DFT results

## amorphous Fe74Si16B10
r²SCAN results
remark: a learned potential made the glass
density: 6.935 g/cm³
mean coordination: 12.2
mean bond length: 2.519 Å
formation energy: -0.0489 eV/atom

## non-crystalline Al2O3-Ta2O5 (42 mol% Ta2O5, balance Al2O3)
r²SCAN results
remark: a learned potential made the glass
static dielectric constant: 12.0

## amorphous Ge23Sb22Se29S26
r2SCAN+rVV10 results
remark: a learned potential made the glass
density: 4.405 g/cm³
Young's modulus: 23.0 GPa
mean coordination: 2.70
mean bond length: 2.474 Å
formation energy: -0.172 eV/atom

## non-crystalline GeO2-ZnO (32 mol% ZnO, balance GeO2)
r2SCAN+rVV10 results
remark: a learned potential made the glass
density: 4.532 g/cm³
Young's modulus: 66.5 GPa
mean coordination of the cations: 4.29
mean bond length: 1.846 Å
formation energy: -1.69 eV/atom

## amorphous Si57Y37Ge6 oxide
r2SCAN+rVV10 results
remark: a learned potential made the glass
density: 3.652 g/cm³
Young's modulus: 82.0 GPa
mean coordination of the cations: 4.96
mean bond length: 1.975 Å
formation energy: -3.22 eV/atom

## non-crystalline Te63Ge37
a learned potential results
density: 5.353 g/cm³
number density: 30.05 atoms/nm³
mean coordination: 2.878

## non-crystalline As33Sb28Se23S16
r²SCAN results
remark: a learned potential made the glass
static dielectric constant: 18.9

## non-crystalline GeO2/Al2O3-doped In2O3 (9.5 mol% GeO2 and 4.8 mol% Al2O3)
r2SCAN with HSE06's shift results
remark: a learned potential made the glass
refractive index at 633 nm: 2.113

## non-crystalline In2O3-Ga2O3-SnO2-ZnO (27 mol% ZnO, 23.4 mol% In2O3 and 18.4 mol% Ga2O3, balance SnO2)
r2SCAN+rVV10 results
remark: a learned potential made the glass
density: 6.216 g/cm³
Young's modulus: 108 GPa
mean coordination of the cations: 5.18
mean bond length: 2.050 Å
formation energy: -1.79 eV/atom

## non-crystalline In2O3-HfO2-ZnO (41.8 mol% HfO2 and 9 mol% ZnO, balance In2O3)
r²SCAN results
remark: a learned potential made the glass
static dielectric constant: 16.7

## amorphous La39Hf33Zr28 oxynitride with 43% N
r2SCAN with HSE06's shift results
remark: a learned potential made the glass
theoretical Tauc gap: 3.06 eV
refractive index at 633 nm: 2.406

## non-crystalline Si47H28C15O10 (1.804 g/cm3)
r2SCAN+rVV10 results
remark: a learned potential made the glass
Young's modulus: 56.3 GPa
mean bond length: 2.117 Å
formation energy: -0.251 eV/atom
pressure: -1.6 GPa

## amorphous Hf69Lu24Zr7 oxide
r²SCAN results
remark: a learned potential made the glass
static dielectric constant: 18.9

## non-crystalline Sb0.1Se0.9
r2SCAN+rVV10 results
remark: a learned potential made the glass
density: 4.442 g/cm³
Young's modulus: 13.3 GPa
mean coordination: 2.14
mean bond length: 2.446 Å
formation energy: 0.0393 eV/atom

## non-crystalline Si67N18O10B5 (2.483 g/cm3)
r²SCAN results
remark: a learned potential made the glass
static dielectric constant: 13.4

## non-crystalline HfO2-ZrO2-La2O3-TiO2 (32.4 mol% ZrO2, 21.2 mol% TiO2 and 11.7 mol% La2O3, balance HfO2)
r²SCAN results
remark: a learned potential made the glass
static dielectric constant: 23.5

## non-crystalline Se57As38In5
r2SCAN+rVV10 results
remark: a learned potential made the glass
density: 4.630 g/cm³
Young's modulus: 18.8 GPa
mean coordination: 2.59
mean bond length: 2.478 Å
formation energy: -0.0923 eV/atom

## amorphous Ta66Zr34 oxide
r2SCAN with HSE06's shift results
remark: a learned potential made the glass
theoretical Tauc gap: 4.80 eV
refractive index at 633 nm: 2.161

## non-crystalline Al0.37Hf0.32Zr0.31OxNy (N/(N+O) = 0.28)
r2SCAN with HSE06's shift results
remark: a learned potential made the glass
theoretical Tauc gap: 3.76 eV
refractive index at 633 nm: 2.191

## amorphous Al59Zr17Ti16Sr8 oxide
r2SCAN with HSE06's shift results
remark: a learned potential made the glass
theoretical Tauc gap: 4.49 eV
refractive index at 633 nm: 1.883

## amorphous Al45Si35Ti13Ba7 oxide
r2SCAN+rVV10 results
remark: a learned potential made the glass
density: 3.061 g/cm³
Young's modulus: 79.5 GPa
mean coordination of the cations: 4.54
mean bond length: 1.881 Å
formation energy: -3.13 eV/atom

## non-crystalline SrO-doped SiO2 (7 mol% SrO)
r²SCAN results
remark: a learned potential made the glass
static dielectric constant: 4.43

## non-crystalline Se74Sn14S12
r2SCAN with HSE06's shift results
remark: a learned potential made the glass; this method failed a lab check: Tauc gap, between like materials
theoretical Tauc gap: 1.52 eV

## amorphous Si38C35H17O10 at 1.880 g/cm³
r2SCAN with HSE06's shift results
remark: a learned potential made the glass; this method failed a lab check: refractive index
refractive index at 633 nm: 2.009